First-principles data

| formula | symmetry | case | functional | calculated band gap [eV] | observed |
|---|---|---|---|---|---|
| FeNiF6 | R-3 | at 2 GPa | PBEsol | 0.00 | - |
| K₄AuI₂Cl | Cmmm, orthorhombic | - | GW (G0W0 from r²SCAN) | 5.25 | - |
| CuAu-type NiPt | - | +1.5% shear, axes [001] and [100] | HSE06 | 0.00 | unstrained Pt0.5Ni0.5 (alloy, disordered fcc, Fm-3m): band gap = 0 eV (a metal, no gap) |
| Rb₂Ag₂ZrSe₄ | C222, orthorhombic | 4 GPa | PBEsol | 1.52 | - |
| CsHI₂ | I4/mcm, tetragonal | ε_[100] = -0.5%, uniaxial | RS-DDH | 5.94 | - |
| Ir₂PtNi | Cmcm, orthorhombic | - | MS-PBEl | 0.00 | - |
| Pt2Al | Pmma | +3% biaxial strain in the (001) plane | TASK | 0.00 | - |
| Na₄C₄P₃N | Fmm2, orthorhombic | Fmm2 ordering | r²SCAN | 2.79 | - |
| Ba2CuP2 | Cmc21 | - | optPBE-vdW | 0.00 | - |
| Zn2Si2As3Sb | C2 | - | PBEsol | 0.60 | - |
| TaNb₂WC₄ | R3m, rhombohedral | - | r²SCAN+rVV10 | 0.00 | - |
| AuSi₄Sb₂ | C2/m, monoclinic | (001) biaxial strain, ε = -2% | r²SCAN | 0.00 | - |
| Hf₂TiGeO₈ | Cmmm, orthorhombic | - | PBEsol | 1.64 | - |
| Au₂Pd₂SnBi | Cmcm, orthorhombic | in the Au₂Cu₂SnBi lattice | r²SCAN | 0.00 | - |
| CoVRhSe₄ | Cm, monoclinic | - | PBEsol+DMFT | 0.00 | - |
| W₂Ru₅Ni | Amm2, orthorhombic | (001) biaxial strain, ε = +2% | LDA | 0.00 | - |
| Sc₂Mg₃Ge | Pm, monoclinic | - | MGGAC | 0.00 | - |
| AgMnTiS₄ | Imma, orthorhombic | (001) biaxial strain, ε = -1.5% | PBEsol | 0.00 | - |
| NaAg₂AlCl₆ | R3, rhombohedral | (101̄0) biaxial strain, ε = +2.4% | PBEsol | 2.42 | - |
| Ba₂MgSeO₆ | Fm3̄m, cubic | (001) biaxial strain, ε = +2.4% | HSE06 | 2.43 | - |
| CsKI₂O₆ | Pm, monoclinic | (001) biaxial strain, ε = +1.5% | DD-RSH-CAM | 5.98 | - |
| La₃CdO | Pm3̄m, cubic | in the La₃ZnO lattice | r²SCAN | 0.00 | - |
| Sr2Sn2Bi | Cmmm | - | HSE06 | 0.00 | - |
| TlNiAlF₆ | P312, trigonal | (0001) biaxial strain, ε = +2.4% | mBJ | 6.36 | - |